Calculated properties

* ScFrO2 [I-42d, #122]: HSE06 ΔHf -2.73 eV atom⁻¹
* SnZrS3Se [Cm]: rVV10 ΔHf -0.97 eV atom⁻¹
* Pt3P2 [P-4m2, #115]: MACE-MPA-0 (machine-learned potential) ΔHf -0.31 eV atom⁻¹
* ordered Sn0.25Ge0.75Se0.5Te0.5 [Cm, #8]: LDA (remark: doubtful: it includes the strain energy of another functional's geometry) ΔHf -0.20 eV atom⁻¹
* CrVTa10 [C2/m, #12]: HSE06 ΔHf 0.11 eV atom⁻¹
* InAg3Cu [Cm, #8]: PET-OMAD-S (machine-learned potential) ΔHf 0.01 eV atom⁻¹
* Ca6PtO8 [Fm-3m]: SCAN (remark: doubtful: it includes the strain energy of another functional's geometry) ΔHf -2.84 eV atom⁻¹
* ordered Cd0.25Zn0.75Se [R3m, #160]: r²SCAN ΔHf -0.81 eV atom⁻¹
* ZnCaSi2 [R-3m, #166]: LDA ΔHf -0.19 eV atom⁻¹
* InB4Sb5 [Imm2]: r²SCAN ΔHf 0.35 eV atom⁻¹
* GaAgSe2 [P-4m2, #115]: rev-vdW-DF2 ΔHf -0.37 eV atom⁻¹; vs observed: GaAgSe2 (I-42d): formation enthalpy = -0.6203 eV/atom (298 K, EMF)
* Pb2Ge3C [Cm]: r²SCAN ΔHf 0.55 eV atom⁻¹
* ordered HfSi0.5Ge0.5O4 [I-4m2, #119]: LDA ΔHf -3.23 eV atom⁻¹
* pseudocubic Si3P4 [P-43m, #215]: MACE-MPA-0 (machine-learned potential) ΔHf -0.12 eV atom⁻¹
* Hf3Ba3Sb2P4 [P-1, #2]: optB86b-vdW (remark: doubtful: it includes the strain energy of another functional's geometry) ΔHf -1.03 eV atom⁻¹
* Al5AgPd4 [P4/mmm, #123]: PET-OMat-S (machine-learned potential) ΔHf -0.71 eV atom⁻¹